Calculated properties

GGA-PBE predicts that the Al$_\text{Si}$ defect (site 4 of 5) in SnSi$_5$C$_6$ (P3m1, No. 156) (1 in 15) has a computed largest gap near E$_F$ of 0.939 eV and a computed E$_{gap}$ (HOMO-LUMO) of 0.000 eV. GGA-PBEsol predicts that the Pt$_\text{Ag}$ defect in Ag (silver) (1 in 27) has a cell parameter a of 4.045 Å, an average distance from the dopant site to its 12 nearest neighbors of 2.848 Å and a relative change in volume per atom of -0.603 %. DFT-LDA predicts that a neutral Cl vacancy (site 6 of 7) in Ba4ICl7 (Pm) (24-atom cell, from the pure elements) has an E$_f$ of 4.56 eV. PET-OMAD-S (machine-learned potential) predicts that the Bi$_\text{Te}$ (q = 0) defect (site 7 of 9) in a sheet of Bi$_5$SbTe$_9$ (30-atom cell, from the pure elements) has an E$_f$ of 0.77 eV. PET-OMat-S+D3(BJ) (machine-learned potential) gives GaAlAsSb (Pm, No. 6) a transverse acoustic velocity v$_T$ in polycrystalline form of 2.606 km/s and a Debye characteristic temperature from elastic data of 291.8 K. MACE-MPA-0 (machine-learned potential) predicts that the Li$_\text{i}$ (q = 0) defect in Si$_3$Sn (P$\bar{4}$m2, No. 115) (under +1.6% of biaxial strain in the (001) plane, 32-atom cell, Si-rich) has an E$_f$ of -0.26 eV. PBE+D3(BJ) gives Al substituting for Ge in Cd2SnGeO6 (R3) (1 in 4) (remark: doubtful: it includes the strain energy of another functional's geometry) an energy of substitution of -2.14 eV. GGA-PBE gives the ScNbSi$_2$(010) surface (Pmc2$_1$, No. 26) (10.4 Å film) a density of states within about 0.2 eV of the Fermi energy of 0.698 states/eV per atom. GGA-PBEsol gives the O$_\text{i}$ (q = 0) defect in Zr$_2$N (P4$_2$/mnm, No. 136) (24-atom cell, Zr-rich) an E$_f$ of -4.67 eV. DFT-LDA predicts that the Sc$_4$InN$_5$(100) surface (C2/m, No. 12) (18.4 Å film) (remark: doubtful: it includes the strain energy of another functional's geometry) has a surface energy γ of 3.46 J m-2. r2SCAN+rVV10 gives Si substituting for Ga in zinc-blende GaN (F-43m) (1 in 27) an energy of substitution of 0.19 eV. GGA-PBE predicts that PtCo$_2$NiAl$_4$ (P4/mmm, No. 123) has a density of states within about 0.4 eV of the Fermi energy of 0.481 states/eV per atom. SCAN predicts that the PbSnSeTe(11$\bar{2}$0) surface (R3m, No. 160) (6.6 Å film) has an ionization potential (IP) of 4.54 eV. DFT-LDA predicts that a sheet of CoNiBr4 (C2/m) (2 layers) has a cleavage energy E$_{cl}$ of 0.23 J m-2. SCAN gives a 2D sheet of SnBiSbTe$_4$ (R3m, No. 160) (1 layer) an ionization potential (IP) of 5.09 eV. MACE-MPA-0 (machine-learned potential) predicts that the (110) facet of ZrSiO$_4$ (zirconium silicate) (I4$_1$/amd, No. 141) (7.1 Å film) has a surface energy γ of 1.11 J m-2. HSE06 hybrid DFT predicts that the S$_\text{Br}$ defect in H$_2$Cd$_2$O$_2$BrCl (P3m1, No. 156) (25% S) (remark: doubtful) has a net μ$_{spin}$ per cell of 1 Bohr magnetons and a highest spin moment of any atom of 0.538 Bohr magnetons. PBE+D3(BJ) predicts that a 2D sheet of TiPtSTe$_3$ (Pm, No. 6) (1 layer) has a density of states within about 0.2 eV of the Fermi energy of 0.268 states/eV per atom. r2SCAN meta-GGA gives InGa2AlO6 (Cm) a computed largest gap near E$_F$ of 2.535 eV and a computed E$_{gap}$ (HOMO-LUMO) of 2.535 eV. GGA-PBE predicts that the PtCu(11$\bar{2}$0) surface (P$\bar{6}$m2, No. 187) (6.8 Å film) has a surface energy γ of 1.78 J m-2. LAK predicts that Au$_2$SiP$_2$ (Cmcm, No. 63) has a density of states within about 0.4 eV of the Fermi energy of 0.305 states/eV per atom. GGA-PBE gives the K2NiF4-type Sr$_2$MnO$_4$(001) surface (12.5 Å film) (remark: not the ground state) a surface energy γ of 0.53 J m-2. DFT-LDA predicts that the (11-20) surface of PbZnSSe (P3m1) (5.9 Å film) (remark: doubtful: the cells may differ in a second way, such as a distortion that only some of them made, so their differences needn't come from the stated change) has an ionization potential (IP) of 5.44 eV. HSE06@PBE gives the (11$\bar{2}$0) facet of Ca$_2$NCl (calcium nitride chloride) (R$\bar{3}$m, No. 166) (9.0 Å film) a computed energy gap of 2.00 eV. HSE06 hybrid DFT gives the TiSiN$_2$O(010) surface (Cc, No. 9) (11.6 Å film) a computed energy gap of 3.06 eV. r2SCAN+D3(BJ) predicts that Mo4SSe7 (Cm) has a harmonic average of the effective mass of holes over crystal directions of 0.878 mₑ. GGA-PBE predicts that the O$_\text{N}$ defect (next to 3 Si) in Ge$_3$Si$_3$N$_8$ (P$\bar{6}$, No. 174) (1 in 16) (remark: doubtful) has an energy of substitution of 0.25 eV. PW91 gives Si3C2Ge (C2221) a conduction-band effective mass of 0.24 mₑ. revTPSS predicts that the (10$\bar{1}$0) facet of AlN (aluminum nitride) (8.1 Å film) (remark: doubtful: it includes the strain energy of another functional's geometry) has a surface energy γ of 2.29 J m-2. GGA-PBE predicts that Ag$_2$InGaS$_4$ (I$\bar{4}$, No. 82) has a cell parameter a of 5.845 Å and a length of lattice vector c of 11.07 Å. GGA-PBEsol gives the B1 indium nitride(001) surface (13.9 Å film) a mean NN distance of 2.308 Å, a slab thickness between the outermost nuclei of 11.59 Å and a minimum interatomic distance of 2.298 Å. GGA-PBEsol gives the ScAuGe(11$\bar{2}$0) surface (P6$_3$mc, No. 186) (6.5 Å film) a mean NN distance of 2.687 Å, a slab thickness between the outermost nuclei of 4.915 Å and a minimum interatomic distance of 2.582 Å.